Simulation summary

compound & space group & system & theory & change in the relaxation volume on pairing [Å³] & largest displacement of a host atom [Å] & Bader charge of Cl [e] & shortest Cl-Cu distance [Å] & displacement of Cl off the lattice site [Å] & Bader charge of O [e] \\
\hline
Cu & Fm-3m & Cl_Cu-O_i pair, 108-site supercell, 2.57 Å apart, sharing no host neighbours, O beside 5 Cu & r2SCAN & 0.4 & 0.25 & -0.59 & 2.29 & 0.66 & -1.11 \\